Cu2IrNi2Ta (Imm2) was studied in SevenNet-l3i5 (machine-learned potential), where its shear modulus (VRH average) equals 45.09 GPa, its Young's modulus (Voigt–Reuss–Hill average) equals 125.2 GPa, its highest zone-center phonon frequency of the computed cell equals 396.8 cm-1, its ΔH_mix relative to TaIrCu4 (F-43m) and TaIrNi4 (F-43m) equals -7.096 meV/atom, its polycrystalline Poisson's ratio ν (Hill average) equals 0.388 and its polycrystalline P-wave velocity equals 4.257 km s⁻¹. MoTaW2 (Fm-3m) was studied in DFT (PBEsol), where its K_0 equals 284 GPa. Within PBEsol+DMFT, neutral antisite Ni on the P sublattice in MnNi5P (P4/mmm) (28-atom supercell) is found to have a highest long-lived on-site d-electron moment in the paramagnetic (PM) phase of 3.511 μB and a largest instantaneous d-shell magnetic moment of 3.682 μB. Within vdW-DF2, GaNi2Ti (P4/mmm) is found to have an electronic density of states near the Fermi level (within about 0.4 eV) of 0.828 states/eV per atom. Within DFT (r2SCAN), a neutral Cu vacancy in SrCu4As2 (P42/mnm) (28-atom cell) is found to have a mean radial displacement of the defect's first coordination shell (positive outward) of 0.012 Å and a displacement d_max of the most displaced host atom of 0.095 Å. Within TM, P at the Te position in B8 MgTe (substituted fraction x = 1/24) (remark: doubtful: it includes the strain energy of another functional's geometry) is found to have a substitution energy of 1.6 eV. Within DFT (r2SCAN), the GaInPt4Y2(10-10) surface (P-3m1) (film thickness 7.7 Å) is found to have an average nearest-neighbour interatomic distance of 2.660 Å, a slab thickness between the outermost nuclei of 6.245 Å and a min. internuclear distance of 2.515 Å. Within EV93, the Al4AsSb3(11-20) surface (P3m1) (film thickness 6.4 Å) is found to have a theoretical E_g^dir of 0.781 eV. the AgAlRuTi(100) surface (I-4m2) (film thickness 7.5 Å) was studied in HSEsol, where its theoretical bandgap equals 0.0 eV. Within DFT (PBEsol), the Rh2SnTi(100) surface (I4/mmm) (film thickness 6.1 Å) is found to have an E_vac − E_F of 4.4 eV. Within r²SCAN+SOC, a neutral La interstitial in La2Ni4P3 (I-4m2) (36-atom cell) is found to have an electronic density of states near the Fermi level (within about 0.4 eV) of 0.359 states/eV per atom. AlInN4Sc2 (Pmm2) was studied in MACE-MPA-0 (machine-learned potential), where its formation energy equals -1.1 eV atom⁻¹. As at the Te position in Ga4Se3Te (P21/m) (substituted fraction x = 1/4) was studied in HSE06+D3(BJ), where its theoretical width of the largest electronic gap close to E_F equals 1.146 eV and its theoretical electronic gap between occupied and empty levels equals 0.000 eV. Se substituting for Bi (site 2 of 2) in rhombohedral BaBiO3 (R-3) (1 in 6) was studied in DFT (PBEsol), where its substitution energy equals 0.8 eV. AgAu2CaIn3Y2 (Imm2) was studied in DFT (r2SCAN), where its K_0 equals 77 GPa. Within optB88-vdW, Al at the W position (next to 6 Se) in NbS2Se6W3 (Imm2) (substituted fraction x = 1/6) is found to have an electronic density of states near the Fermi level (within about 0.4 eV) of 0.536 states/eV per atom.